DFT results

The etch step (*Ge)2SiCl2 → the surface without it + SiCl2(g) (SiCl2 leaving; once the site has reacted with 1 Cl2; Ge in place of two of the site's Si neighbours) on Si(100)-(2×1) passivated with one Cl per dimer atom (two per dimer) (1.18 nm² surface cell) was studied in transition-state theory on HSE06-D3(BJ)//r2SCAN+rVV10 (remark: r2SCAN+rVV10 missed its lab check on barriers; a lower path may exist; includes the strain of a crowded layer), where its log10(k/s⁻¹) for barrier crossing at 25 °C equals -5.3, its log10(k/s⁻¹) for barrier crossing at 250 °C equals 3.1 and its log10(k/s⁻¹) for barrier crossing at 600 °C equals 7.6.

The reaction N-AlMe2* + NH3 → N-AlMe(NH2)* + CH4 (co-reactant's ligand exchange; following N-H* + AlMe3 → N-AlMe2* + CH4; the grafted Al is bonded to one N and two NH2 of the surface) on β-Si3N4(0001) with 6.0 NH2 and 6.0 NH per nm² (1.50 nm² cell) was studied in transition-state theory on HSE06-D3(BJ)//r2SCAN+rVV10 (remark: r2SCAN+rVV10 missed its lab check on barriers), where its base-10 logarithm of the rate constant (s⁻¹) at 300 °C, with the adsorbed state as the initial state equals -2.0 and its base-10 logarithm of the rate constant (s⁻¹) at 400 °C, with the adsorbed state as the initial state equals 0.1.

Within transition-state theory on r2SCAN+rVV10, the reaction Cl* + H* → HCl(g) (recombinative desorption) at an atom of a step's edge and a top atom bonded to it (Si-Cl and C-H) on stepped (000-1) surface of 4H-SiC (bilayer step height), all other surface sites capped by H (2.62 nm² surface cell) (remark: this method missed its lab check on barriers; the products lie above the transition state; the saddle may be that of another motion) is found to have a log10(k/s⁻¹) at 1100 °C of 2.0, a log10(k/s⁻¹) at 1350 °C of 4.0 and a log10(k/s⁻¹) at 1600 °C of 5.6.

Within transition-state theory on rev-vdW-DF2//r2SCAN+rVV10, the reaction O-H* + ZnEt2 → O-ZnEt* + C2H6 (first ligand exchange) on hydroxylated α-Al2O3(0001), with 15.3 bridging OH per nm² (1.37 nm² cell) (remark: r2SCAN+rVV10 missed its lab check on barriers) is found to have a base-10 logarithm of the rate constant (s⁻¹) at 100 °C, with the adsorbed state as the initial state of 4.8, a base-10 logarithm of the rate constant (s⁻¹) at 200 °C, with the adsorbed state as the initial state of 6.5, a base-10 logarithm of the rate constant (s⁻¹) at 300 °C, with the adsorbed state as the initial state of 7.6 and a base-10 logarithm of the rate constant (s⁻¹) at 400 °C, with the adsorbed state as the initial state of 8.3.

The etch step (*Ge)2(*GeH)GeH + HF(g) + HF(g) → (*Ge)2(*GeH)GeF + HF(g) + H2(g) (HF replacing H, with a second HF as the proton's relay) on Ge(100)(2×1) with two H atoms per dimer (one on each Ge) (1.28 nm² surface cell) was studied in transition-state theory on HSE06-D3(BJ)//r2SCAN+rVV10 with a ωB97M-V cluster correction (remark: r2SCAN+rVV10 missed its lab check on barriers), where its log10 of the forward rate constant (s⁻¹) at 25 °C, starting from the adsorbed reactant equals -6.7, its log10 of the forward rate constant (s⁻¹) at 250 °C, starting from the adsorbed reactant equals 1.5 and its log10 of the forward rate constant (s⁻¹) at 600 °C, starting from the adsorbed reactant equals 5.9.

The etch step (*Ge)(*Si)SiCl2 → the surface without it + SiCl2(g) (SiCl2 leaving; once the site has reacted with 1 HCl) on Si0.5Ge0.5(100)-(2×1), with one Cl on each dimer atom (1.22 nm² cell) was studied in transition-state theory on r2SCAN+rVV10 (remark: this method missed its lab check on barriers; a lower path may exist; includes the strain of a crowded layer; one random arrangement of the alloy; the products lie above the transition state; the saddle may be that of another motion), where its log10(k/s⁻¹) for barrier crossing at 25 °C equals -22.6, its log10(k/s⁻¹) for barrier crossing at 250 °C equals -7.0 and its log10(k/s⁻¹) for barrier crossing at 600 °C equals 1.3.

The reaction O-MoCl3(OH)* + H2O → O-MoCl2(OH)2* + HCl (co-reactant's ligand exchange; following O-H* + MoCl5 → O-MoCl4* + HCl and then O-MoCl4* + H2O → O-MoCl3(OH)* + HCl; the grafted Mo is bonded to one O of the surface) on α-cristobalite SiO2(101) with 4.9 single silanols per nm² (1.63 nm² cell) was studied in transition-state theory on RPBE//r2SCAN+rVV10 (remark: r2SCAN+rVV10 missed its lab check on barriers; the products lie above the transition state), where its base-10 logarithm of the rate constant (s⁻¹) at 400 °C, with the adsorbed state as the initial state equals 7.1.

Within transition-state theory on HSE06-D3(BJ)//r2SCAN+rVV10, the reaction In (adatom) + Ga (top layer) → In (top layer) + Ga (adatom) (an adatom's exchange into the top layer) on clean GaSb(110) (1.58 nm² cell) (remark: not checked against measurements) is found to have a log10(k/s⁻¹) at 400 °C of 4.6, a log10(k/s⁻¹) at 550 °C of 6.1 and a log10(k/s⁻¹) at 700 °C of 7.1.

The reaction O-H* + O-GaMe2* → (O)2GaMe* + CH4 (later ligand exchange; following O-H* + GaMe3 → O-GaMe2* + CH4; the grafted Ga is bonded to one O and one OH of the surface) on hydroxylated bixbyite In2O3(111), with 3.4 bridging OH per nm² (1.78 nm² cell) was studied in transition-state theory on RPBE//r2SCAN+rVV10 (remark: r2SCAN+rVV10 missed its lab check on barriers; a lower path may exist; may be largely strain), where its log10(k/s⁻¹) at 100 °C equals -4.5, its log10(k/s⁻¹) at 200 °C equals -0.9, its log10(k/s⁻¹) at 300 °C equals 1.5 and its log10(k/s⁻¹) at 400 °C equals 3.2.

Within transition-state theory on r2SCAN+rVV10, the reaction O-H* + ZnEt2 → O-ZnEt* + C2H6 (first ligand exchange) on hydroxylated monoclinic-phase HfO2 (001), bridging OH site density 7.6 per nm² (1.06 nm² surface cell) (remark: this method missed its lab check on barriers) is found to have a base-10 logarithm of the rate constant (s⁻¹) at 100 °C, with the adsorbed state as the initial state of 6.5, a base-10 logarithm of the rate constant (s⁻¹) at 200 °C, with the adsorbed state as the initial state of 7.8, a base-10 logarithm of the rate constant (s⁻¹) at 300 °C, with the adsorbed state as the initial state of 8.6 and a base-10 logarithm of the rate constant (s⁻¹) at 400 °C, with the adsorbed state as the initial state of 9.2.

The reaction MoCl5 → MoCl4* + Cl* (dissociative adsorption) on uncovered TiN(100) surface (1.16 nm² surface cell) was studied in transition-state theory on RPBE//r2SCAN+rVV10 (remark: r2SCAN+rVV10 missed its lab check on barriers; its electronic state is in doubt), where its base-10 logarithm of the rate constant (s⁻¹) at 100 °C, with the adsorbed state as the initial state equals 0.9, its base-10 logarithm of the rate constant (s⁻¹) at 200 °C, with the adsorbed state as the initial state equals 3.4, its base-10 logarithm of the rate constant (s⁻¹) at 300 °C, with the adsorbed state as the initial state equals 5.1 and its base-10 logarithm of the rate constant (s⁻¹) at 400 °C, with the adsorbed state as the initial state equals 6.2.

Within transition-state theory on r2SCAN+rVV10, the reaction Sb (second layer) + Si (top layer) → Sb (top layer) + Si (second layer) (direct exchange between the top two layers; the two bonded atoms swap places directly, with no adatom or vacancy to help) on clean Si(001)-2×1, strained by +1.5% in its plane (2.44 nm² cell) (remark: not checked against measurements; a bare dimer is flat rather than buckled in some state; its electronic state is in doubt; on this stretched face a flat dimer may be lower) is found to have a log10(k/s⁻¹) at 400 °C of 5.7, a log10(k/s⁻¹) at 600 °C of 7.5, a log10(k/s⁻¹) at 800 °C of 8.6 and a log10(k/s⁻¹) at 1000 °C of 9.3.

Within transition-state theory on rev-vdW-DF2//r2SCAN+rVV10, the reaction O-Ti(OiPr)3* + H2O → O-Ti(OH)(OiPr)2* + iPrOH (co-reactant's ligand exchange; following O-H* + Ti(OiPr)4 → O-Ti(OiPr)3* + iPrOH; the grafted Ti is bonded to one O and one OH of the surface) on amorphous InGaZnO4 with 6.9 OH per nm² (1.16 nm² cell) (remark: r2SCAN+rVV10 missed its lab check on barriers; one patch of a glass that a learned potential made; the products lie above the transition state) is found to have a base-10 logarithm of the rate constant (s⁻¹) at 400 °C, with the adsorbed state as the initial state of 6.5.

The reaction Cl* + H* → HCl(g) (recombinative desorption) at neighbouring atoms of two dimers in one row (Si-Cl and Si-H) on (001)-(2×1) surface of Si0.75Ge0.25, hydrogen-terminated away from the reaction site (2.41 nm² surface cell) was studied in transition-state theory on HSE06-D3(BJ)//r2SCAN+rVV10 with a CCSD(T) cluster correction (remark: r2SCAN+rVV10 missed its lab check on barriers; a lower path may exist; one random arrangement of the alloy; the saddle may be that of another motion), where its log10(k/s⁻¹) at 400 °C equals -9.7, its log10(k/s⁻¹) at 600 °C equals -4.1, its log10(k/s⁻¹) at 800 °C equals -0.6 and its log10(k/s⁻¹) at 1000 °C equals 1.8.

Within transition-state theory on RPBE//r2SCAN+rVV10, the reaction H* + H* → H2(g) (recombinative desorption) at neighbouring atoms of two dimers in one row (Ge-H and Ge-H) on otherwise clean Ge(001)-2×1, with one Sb atom as the first atom's partner in its dimer (2.56 nm² cell) (remark: r2SCAN+rVV10 missed its lab check on barriers) is found to have a log10(k/s⁻¹) at 300 °C of 1.7, a log10(k/s⁻¹) at 400 °C of 3.5 and a log10(k/s⁻¹) at 500 °C of 4.7.